Task: estimate the PBE+D3(BJ) result for 2H-WSSe (space group P6_3mc) (applied [1-100]–[11-20] shear of +4.5%).
Answer: mean nearest-neighbour distance 2.436 Å, shortest center-to-vertex distance in the S coordination polyhedron 2.396 Å and longest S–neighbour distance in the first coordination sphere 2.428 Å

Task: estimate the DFT-PBE result for tetragonal copper gallium disulfide (CuGaS2) (space group I-42d) (using the CuGaSe2 cell parameters).
Answer: mean nearest-neighbour distance 2.445 Å and mean distance between the sulfur site and the 4 closest atoms 2.452 Å

Q: What does DFT-PBEsol give for rhombohedral ordered Cd0.8Hg0.2Te (space group R3m) ((0001) in-plane biaxial strain of +1.6%, no out-of-plane cell relaxation)?
A: The mean nearest-neighbour distance is 2.836 Å, the shortest center-to-vertex distance in the Cd coordination polyhedron is 2.833 Å and the longest Cd–neighbour distance in the first coordination sphere is 2.847 Å.

Task: estimate the DFT-PBEsol result for orthorhombic MgHg2Se3 (space group Immm) (using the MgCd2Se3 cell parameters).
Answer: mean nearest-neighbour distance 2.755 Å and mean distance between the mercury site and the 6 closest atoms 2.818 Å

Q: What does DFT-PBE give for titanium mononitride (TiN) (using the HfN cell parameters)?
A: The mean nearest-neighbour distance is 2.271 Å and the mean distance between the titanium site and the 6 closest atoms is 2.271 Å.

Q: What does DFT-PBEsol give for trigonal PbSi11 (space group P3m1) (using the GeSi11 cell parameters)?
A: The mean nearest-neighbour distance is 2.328 Å and the mean distance between the lead site and the 4 closest atoms is 2.542 Å.

Q: What does DFT-PBEsol give for hexagonal germanium(II) sulfide (GeS) (space group P6_3mc) (2 GPa) (remark: doubtful)?
A: The mean nearest-neighbour distance is 2.524 Å and the d_min(Ge–any atom) is 2.524 Å.

Task: estimate the DFT-PBEsol result for NbCo2Pt (space group P4/mmm) (+2% uniaxial strain along [110], other dimensions held).
Answer: mean nearest-neighbour distance 2.621 Å, shortest center-to-vertex distance in the Pt coordination polyhedron 2.621 Å and longest Pt–neighbour distance in the first coordination sphere 2.732 Å

Q: What does DFT-PBEsol give for ilmenite-type manganese metagermanate (space group R-3) ((0001) in-plane biaxial strain of +2.4%, no out-of-plane cell relaxation)?
A: The mean nearest-neighbour distance is 1.951 Å, the shortest center-to-vertex distance in the Ge coordination polyhedron is 1.915 Å and the longest Ge–neighbour distance in the first coordination sphere is 1.975 Å.

Task: estimate the DFT-PBE result for orthorhombic cadmium selenate (CdSeO4) (space group Cmcm) (using the MgSeO4 cell parameters).
Answer: mean nearest-neighbour distance 1.744 Å and mean distance between the cadmium site and the 6 closest atoms 2.229 Å

Q: What does DFT-PBE give for a sheet of ReMoO6?
A: The mean nearest-neighbour distance is 1.803 Å, the thickness between the outermost atoms is 6.305 Å, the unit-cell edge length a is 3.748 Å, the b is 3.771 Å and the mean distance between the rhenium site and the 5 closest atoms is 1.860 Å.

Task: estimate the DFT (LDA) result for cubic rubidium bromide (RbBr) (space group Pm-3m) (applied [001]–[110] shear of +2.25%).
Answer: mean nearest-neighbour distance 3.397 Å, shortest center-to-vertex distance in the Br coordination polyhedron 3.397 Å and longest Br–neighbour distance in the first coordination sphere 3.470 Å

Task: estimate the DFT-PBE result for rhombohedral MnNiC2O6 (space group R-3) (using the CoNiC2O6 cell parameters).
Answer: mean nearest-neighbour distance 1.457 Å and mean distance between the manganese site and the 6 closest atoms 2.149 Å

Q: What does DFT-PBEsol give for monoclinic HfZrNb2N4 (space group P2/m) (using the HfTiNb2N4 cell parameters)?
A: The mean nearest-neighbour distance is 2.176 Å and the mean distance between the zirconium site and the 6 closest atoms is 2.201 Å.

Q: What does DFT-PBEsol give for orthorhombic CoPdB (space group Fmmm) (using the CoNiB cell parameters)?
A: The mean nearest-neighbour distance is 2.101 Å and the mean distance between the palladium site and the 15 closest atoms is 2.437 Å.

Q: What does DFT-PBEsol give for Sn4Ge2Se3Te3 (space group P3m1) (+2.25% shear strain between [0001] and [11-20])?
A: The mean nearest-neighbour distance is 2.874 Å, the shortest center-to-vertex distance in the Te coordination polyhedron is 2.841 Å and the longest Te–neighbour distance in the first coordination sphere is 3.289 Å.